Calculated properties

Crystal & Space group & Theory & Computed least direct gap by G0W0 with spin-orbit coupling [eV] & Computed excess of the least direct gap over the band gap by G0W0 with spin-orbit coupling [eV] \\
\hline
NaCl-type barium sulphide & - & G0W0@r2SCAN (with r2SCAN's spin-orbit coupling added) & 3.93 & 0.10 \\
cesium tetrafluorooxovanadate(V) & Pnma & G0W0@r2SCAN (with r2SCAN's spin-orbit coupling added) & 7.13 & 0.00 \\
Cs$_3$SbI & C2/m & G0W0@r2SCAN (with r2SCAN's spin-orbit coupling added) & 1.57 & 0.19 \\
Cd3ZnSe4 & P-43m & G0W0@r2SCAN (with r2SCAN's spin-orbit coupling added) & 1.77 & 0.00 \\
orthorhombic perovskite barium hafnium sulfide & - & G0W0@r2SCAN (with r2SCAN's spin-orbit coupling added) & 2.31 & 0.00 \\
Rb2HgSnTe4 & I-42m & G0W0@r2SCAN (with r2SCAN's spin-orbit coupling added) & 1.81 & 0.41 \\
Ti3GeO8 & C222 & G0W0@r2SCAN (with r2SCAN's spin-orbit coupling added) & 4.21 & 0.03 \\
Ca$_6$Sn$_2$O & Fm$\bar{3}$m & G0W0@r2SCAN (with r2SCAN's spin-orbit coupling added) & 0.94 & 0.13 \\